formula  space group  functional  r2SCAN superconducting transition temperature from isotropic Eliashberg theory [K]  measured
La4Bi3Te  Pm-3m  isotropic Eliashberg theory in r2SCAN  0.0  -
Li3Hg3Nb2O4  #164  isotropic Eliashberg theory in r2SCAN  0.3  -
Li2PtH3  #71  isotropic Eliashberg theory in r2SCAN  0.1  -
ZrNiBi  #216  isotropic Eliashberg theory in r2SCAN  2.4  -
Ba2Pd  R-3m  isotropic Eliashberg theory in r2SCAN  0.0  -
Li2CuSi2  #141  isotropic Eliashberg theory in r2SCAN  0.0  -
RaBaPt  R3m  isotropic Eliashberg theory in r2SCAN  0.0  -
TiNb4In  #65  isotropic Eliashberg theory in r2SCAN  4.7  -
Zr2Cu  I4/mcm  isotropic Eliashberg theory in r2SCAN  13.1  Zr2Cu (I4/mmm): superconducting temperature = 1 K
YRh3H  #221  isotropic Eliashberg theory in r2SCAN  2.2  -
Ra3Au2  #166  isotropic Eliashberg theory in r2SCAN  0.0  -
Sc2PbC  P63/mmc  isotropic Eliashberg theory in r2SCAN  0.0  -
LiRh6SiP3  P-6m2  isotropic Eliashberg theory in r2SCAN  0.9  -
Pd2AgCd  I4/mmm  isotropic Eliashberg theory in r2SCAN  0.0  -
RaAgO2  #123  isotropic Eliashberg theory in r2SCAN  0.3  -
LaPtSb  #186  isotropic Eliashberg theory in r2SCAN  0.0  -
Sc2BeAl  #225  isotropic Eliashberg theory in r2SCAN  0.0  -
Ti2Nb8Cu  #139  isotropic Eliashberg theory in r2SCAN  12.4  -
L12 scandium trialuminide  -  isotropic Eliashberg theory in r2SCAN  0.0  -
cubic niobium stannide  -  isotropic Eliashberg theory in r2SCAN  34.6  superconducting temperature = 18 K (A-15, resistance)
Y2ON  #166  isotropic Eliashberg theory in r2SCAN  1.0  -
NaIr2Si2  #139  isotropic Eliashberg theory in r2SCAN  0.6  -
PtCuBe2  #225  isotropic Eliashberg theory in r2SCAN  1.3  -
Li2ZrHgCd2  #123  isotropic Eliashberg theory in r2SCAN  0.7  -